Computed values

AM05 run on antiperovskite Sr3PbO in Pm-3m, +2% biaxial strain in the (110) plane finished: min. optical phonon freq. at Γ (imag. as negative) = 59.44 cm^-1
DFT-PBEsol run on Ag2ZnSiS2Se2 in Fmm2 finished: min. optical phonon freq. at Γ (imag. as negative) = 40.69 cm^-1
DFT-PBEsol run on rhombohedral MgLu2SiO6 in R-3 finished: min. optical phonon freq. at Γ (imag. as negative) = 90.72 cm^-1, ⟨ε∞⟩ = 4.189, direction-averaged n(0) = 2.047
BEEF-vdW run on Ba3PtO4 in I4/mmm, -1% biaxial strain in the (001) plane finished: atomic volume = 18.6 Å3/atom
Stillinger-Weber (force field) run on trigonal CdHg5Te6 in P3m1, -1.6% uniaxial strain along [0001] (remark: without LO-TO splitting) finished: highest Γ-point phonon frequency = 199 cm^-1
DD-RSH-CAM run on hexagonal molybdenum dinitride (MoN2) in P6_3/mmc, -1.2% uniaxial strain along [11-20] finished: calculated Eg^dir = 1.516 eV
DFT-r2SCAN run on orthorhombic MoCoRh5In in Pmmm finished: min. optical phonon freq. at Γ (imag. as negative) = 95.51 cm^-1
DFT-r2SCAN run on triclinic CsSnTe3 in P-1 finished: atomic volume = 44.5 Å3/atom
HSEsol run on orthorhombic Mg3Y6Al2In in Immm finished: calculated electronic band gap = 0.00 eV
PET-MAD-S 1.6 (machine-learned potential) run on tetragonal AlLaZnIn2 in I-4m2 finished: min. optical phonon freq. at Γ (imag. as negative) = 10.62 cm^-1
DFT (LDA) run on trigonal Hf2WS3Te3 in P3m1 finished: density of states within about 0.2 eV of the Fermi energy = 0.332 states/eV per atom
AM05 run on triclinic BaBTe3 in P1 (remark: doubtful: it includes the strain energy of another functional's geometry) finished: enthalpy of formation = -0.48 eV atom⁻¹
DFT-r2SCAN run on hexagonal NaGeAs in P6_3mc, on the lattice of NaGeP finished: ⟨dNN⟩ = 2.632 Å, ⟨d⟩ from the As site to its 3 NNs = 2.450 Å
PBEsol on HSE06 bands+SOC run on tetragonal ordered Cs0.5Rb0.5MgP in P4mm finished: mean mobility of electrons over crystal directions at room temperature = 160.8 cm²/(V s), ab-plane electron mobility μe at room temperature = 178.6 cm²/(V s), c-axis electron mobility at room temperature = 125.1 cm²/(V s), 300 K ab-plane hole mobility μh = 21.13 cm²/(V s), μh along c at room temperature = 3.595 cm²/(V s)
DFT-r2SCAN run on tetragonal ordered In0.8Ga0.2As in I-4 finished: atomic volume = 27.2 Å3/atom
DSH run on tetragonal K2Ba2BiSb in P-4m2, -0.75% biaxial strain in the (100) plane finished: calculated Eg^dir = 1.899 eV
rVV10 run on Zn4SeS2Te in Pmm2 finished: average electron effective mass = 0.30 m₀
DFT-HSE06 run on Al3Ga2Sb2As3 in Cm, -1% biaxial strain in the (001) plane (remark: without LO-TO splitting) finished: highest Γ-point phonon frequency = 365 cm^-1
DFT-r2SCAN run on orthorhombic ordered MoGe0.5Si1.5 in Amm2 finished: electron-phonon coupling parameter = 0.088, average distance an electron travels between collisions at room temperature = 36.20 nm
DFT-PBEsol run on tetragonal ZnPbP2 in I-42d finished: bulk modulus B = 64 GPa
RPA@r²SCAN run on NbVMo2 in Fm-3m finished: enthalpy of formation = -0.09 eV atom⁻¹
HSE06+D3(BJ) run on NaSnP in P63mc finished: calculated Eg^dir = 1.854 eV
DFT (LDA) run on monoclinic CdInGaSe2Te2 in C2 finished: calculated Eg^dir = 0.851 eV
DFT-PBEsol run on trigonal ordered Mg0.5Cd0.5S0.5Se0.5 in P3m1 finished: min. optical phonon freq. at Γ (imag. as negative) = 56.67 cm^-1, isotropic average of the lattice thermal conductivity tensor at room temperature = 8.325 W m-1 K-1, in-plane (⊥ c) lattice thermal conductivity at room temperature = 9.261 W m-1 K-1, lattice contribution to the c-axis thermal conductivity at room temperature = 6.451 W m-1 K-1, κl,avg (300 K, no isotope scattering) = 8.569 W m-1 K-1
PET-OMat-S (machine-learned potential) run on rhombohedral Ti2AlC in R-3m, -0.5% biaxial strain in the (11-20) plane finished: atomic volume = 13.9 Å3/atom
MACE-MPA-0 (machine-learned potential) run on tetragonal Sc2HfAlN in P4/mmm finished: min. optical phonon freq. at Γ (imag. as negative) = 135.7 cm^-1
DFT-r2SCAN run on Ta2Mn2IrRh3 in Fmmm (remark: doubtful: it relaxed to a cell whose proportions differ from the given one's by over 8%) finished: bulk modulus B = 232 GPa
DFT-HSE06 run on triclinic ZnTlAlS3Te in P1 finished: atomic volume = 25.6 Å3/atom
DFT-PBEsol run on trigonal Ta3Cu2Al3 in P3m1 finished: bulk modulus B = 135 GPa
DFT-HSE06 run on cubic Zr6AgIn in Pm-3 finished: bulk modulus B = 100 GPa
r²SCAN+D3(BJ) run on Be4TeS3 in Pm finished: average electron effective mass = 0.47 m₀
DFT-HSE06 run on monoclinic NaAuF2 in P2_1/m (remark: doubtful: it includes the strain energy of another functional's geometry) finished: enthalpy of formation = -1.59 eV atom⁻¹